Simulation summary

- ordered Pd$_3$Al$_{0.5}$In$_{0.5}$ (#166), (2,2) superlattice: r²SCAN+rVV10 (remark: doubtful: it includes the strain energy of another functional's geometry) formation energy -0.53 eV/atom
- LiLuPdSi (#216): DFT-LDA (remark: doubtful: it includes the strain energy of another functional's geometry) formation energy -0.76 eV/atom
- HgZn$_2$SeTe$_2$ (#21): PET-OMat-S (machine-learned potential) formation energy -0.29 eV/atom
- BeCu$_2$SiS$_4$ (#38): rMS-RPBEl (remark: doubtful: it includes the strain energy of another functional's geometry) formation energy -0.44 eV/atom
- Hf3Nb3Sn2 (R-3), 2 + 2 superlattice: PET-OMat-S (machine-learned potential) formation energy -0.20 eV/atom
- Ni$_3$HgAlGa (#47), (2,2) superlattice: SevenNet-0 (machine-learned potential) formation energy -0.33 eV/atom
- InAu3Sb (Pmmn): r2SCAN meta-GGA formation energy -0.10 eV/atom
- Ca2Al4SnGe (Cmmm): PET-OMAD-S (machine-learned potential) formation energy -0.26 eV/atom